Calculated properties

compound	system	functional	remark	E_rem, lowest value among the sites found, any ligands sourced from the surface [eV]
Ge(111)–H (one H per surface Ge) after uptake of 7.2 O per nm²	removal of one surface atom as Ge(g), periodic surface cell, 1.25 nm² in area	RPBE//r2SCAN+rVV10	not checked against measurements; an upper bound	4.64
4H-SiC(11-20) with 14.9 HCl nm⁻² adsorbed on the initially clean surface	removal of one surface atom as SiCl3(g), periodic surface cell, 1.07 nm² in area	rev-vdW-DF2//r2SCAN+rVV10	not checked against measurements; a rebuilt layer, which a real surface needn't reach; an upper bound	3.18
I-covered Si(100) at 13.5 I atoms/nm², starting from the clean p(2×2) buckled-dimer surface	removal of one surface atom as SiI3(g), periodic surface cell, 1.18 nm² in area	HSE06//r2SCAN+rVV10	not checked against measurements; a rebuilt layer, which a real surface needn't reach; an upper bound	0.20
SiO2(0001) (α-quartz, 9.7 F per nm²) after adsorbing 5.6 HF per nm²	removal of one surface atom as H2O(g), periodic surface cell, 1.44 nm² in area	HSE06//r2SCAN+rVV10	not checked against measurements; a rebuilt layer, which a real surface needn't reach; an upper bound	0.80
tetragonal SrTiO3(001) surface with TiO2 termination, bare to begin with, plus 14.9 adsorbed HF per nm²	removal of one surface atom as H2O(g), periodic surface cell, 1.21 nm² in area	RPBE//r2SCAN+rVV10	not checked against measurements; a rebuilt layer, which a real surface needn't reach; an upper bound	0.57
F adsorbed on clean W(100), coverage 30.0 nm⁻²	removal of one surface atom as WF5(g), periodic surface cell, 0.80 nm² in area	RPBE//r2SCAN+rVV10	not checked against measurements; a rebuilt layer, which a real surface needn't reach; an upper bound; r2SCAN+rVV10's magnetism here may be an artefact	0.96
H adsorbed on clean cubic TaN(100), coverage 10.4 nm⁻²	removal of one surface atom as NH3(g), periodic surface cell, 0.77 nm² in area	r2SCAN+rVV10	not checked against measurements; a rebuilt layer, which a real surface needn't reach; an upper bound; r2SCAN+rVV10's magnetism here may be an artefact; the slab may be too thin; the starting surface has a lower form	3.08
rearranged form of fluorinated α-Al2O3(1-102), with terminal F and bridging F, after replacing 3.3 O per nm² by 2 F each	removal of one surface atom as AlF3(g), periodic surface cell, 1.22 nm² in area	rev-vdW-DF2//r2SCAN+rVV10	not checked against measurements; a rebuilt layer, which a real surface needn't reach; an upper bound	2.98
GaN(0001), with NH2 on three in four of the top Ga atoms and NH3 on the rest, after adsorbing 1.0 HF per nm²	removal of one surface atom as NH3(g), 1.05 nm² cell	RPBE//r2SCAN+rVV10	not checked against measurements; an upper bound; the polar slab has an unscreened field	0.01
H adsorbed on clean Rh(100), coverage 20.9 nm⁻²	removal of one surface atom as Rh(g), periodic surface cell, 1.15 nm² in area	r2SCAN+rVV10	not checked against measurements; an upper bound; r2SCAN+rVV10's magnetism here may be an artefact	7.56